| formula | space group | functional | result |
|---|---|---|---|
| PbU4O12 | C2/m | r2SCAN+U shifted to the HSE06 gap | refractive index n for 589 nm light polarised almost normal to the a–b plane 2.18; b-axis refractive index at 589 nm 2.19; refractive index for 589 nm light polarised at an angle of 8° to the a-axis 2.20 |
| Sr2LuReO6 | P21/c | r2SCAN shifted to the HSE06 gap | index of refraction along c at a wavelength of 589 nm 0.02; b-axis refractive index at 589 nm 1.15; refractive index n at 589 nm for polarisation normal to (100) 2.63 |
| CaH4P2O8 (monobasic calcium phosphate) | P-1, no. 2 | r2SCAN shifted to the HSE06 gap | refractive index at 589 nm for light polarized at 35° to b 1.54; refractive index for 589 nm light polarised at an angle of 40° to the a-axis 1.56; refractive index for 589 nm light polarised at an angle of 54° to the a-axis 1.58 |
| AgCmTe2 | P-42_1m, no. 113 | r2SCAN+rVV10 shifted to the HSE06 gap | ordinary-ray index of refraction at a wavelength of 589 nm 4.04; index of refraction along c at a wavelength of 589 nm 3.94 |
| SrTcF6 | R-3m, no. 166 | r2SCAN shifted to the HSE06 gap | ordinary-ray index of refraction at a wavelength of 589 nm 1.61; index of refraction along c at a wavelength of 589 nm 1.65 |
| AgMgRhF6 | P-31c, no. 163 | r2SCAN shifted to the HSE06 gap | ordinary-ray index of refraction at a wavelength of 589 nm 1.68; index of refraction along c at a wavelength of 589 nm 1.67 |
| YNi2SbO6 | R3 | r2SCAN+U shifted to the HSE06 gap | ordinary-ray index of refraction at a wavelength of 589 nm 2.04; index of refraction along c at a wavelength of 589 nm 2.01 |
| CaLaMnNbO6 | Pc, no. 7 | r2SCAN+U shifted to the HSE06 gap | refractive index at 589 nm at 18° to the c axis 2.18; refractive index for 589 nm light polarised at an angle of 18° to the a-axis 2.21; refractive index at 589 nm for light polarized at 4° to b 2.21 |
| Sr2CaSnH2 | Cmcm, no. 63 | r2SCAN+rVV10 shifted to the HSE06 gap | index of refraction along a at a wavelength of 589 nm 2.40; b-axis refractive index at 589 nm 3.64; index of refraction along c at a wavelength of 589 nm 2.44 |
| CeVSbO6 | P-31c, no. 163 | r2SCAN+U shifted to the HSE06 gap | ordinary-ray index of refraction at a wavelength of 589 nm 2.30; index of refraction along c at a wavelength of 589 nm 2.35 |
| BaCeCl5 | C2/c, no. 15 | r2SCAN+U shifted to the HSE06 gap | refractive index at 589 nm at 41° to the c axis 1.74; b-axis refractive index at 589 nm 1.78; refractive index for 589 nm light polarised at an angle of 45° to the a-axis 1.78 |
| Bi2CoFeO6 | P4mm, no. 99 | r2SCAN+U shifted to the HSE06 gap | ordinary-ray index of refraction at a wavelength of 589 nm 2.49; index of refraction along c at a wavelength of 589 nm 2.51 |